[r2SCAN] amorphous InGaZnO4, In atom (with a share of the trapped electrons; neighbours O at 2.13, 2.16, 2.16 and 2.37 Å; nearest metal Zn at 2.58 Å; 4.56 Å from the defect) at interstitial H (charge -1; as a hydroxyl; nearest metals Ga at 2.5 Å, Ga at 2.5 Å, Zn at 2.6 Å, Zn at 3.0 Å and In at 3.3 Å) (remark: not checked against measurements; a learned potential made the glass; it may ionize in a larger cell; metals trap two of the electrons, and in HSE06 such forms are almost never as stable as charge +1; includes a lasting rearrangement of the glass; without the cell's charged background, about 0.2 eV higher per unit of positive charge; with the core hole its sign may differ): initial-state In 1s binding energy relative to the average for indium in the defect-free film = -0.26 eV, defect-induced initial-state shift in the In 1s binding energy of the same atom = -0.86 eV